CCCHO* → HCO* + C2* on Mo(110) by rev-vdW-DF2 => C-C distance in the transition state (breaking bond) 2.04 Å, magnitude of the transition state's imaginary frequency (rigid slab) 291 cm-1, net Bader charge on the adsorbate in the transition state -2.24 e, zero-point correction to the forward barrier -0.10 eV
NCCN(a) → 2 CN(a) over Ir(111) by rev-vdW-DF2 => C-C distance in the transition state (breaking bond) 1.80 Å, magnitude of the transition state's imaginary frequency (rigid slab) 512 cm-1, net Bader charge on the adsorbate in the transition state -0.88 e, zero-point correction to the forward barrier -0.08 eV
CCHCHCC* → CHCC* + CHC* on Ru(10-15) by rev-vdW-DF2 => C-C distance in the transition state (breaking bond) 2.06 Å, magnitude of the transition state's imaginary frequency (rigid slab) 445 cm-1, net Bader charge on the adsorbate in the transition state -1.47 e, zero-point correction to the forward barrier -0.10 eV
ring-opening step cyclo[CCCHCHCH]* -> CCHCHCHC* on the Rh(211) surface by rev-vdW-DF2 => C-C distance in the transition state (breaking bond) 1.85 Å, magnitude of the transition state's imaginary frequency (rigid slab) 286 cm-1, net Bader charge on the adsorbate in the transition state -0.59 e, zero-point correction to the forward barrier -0.07 eV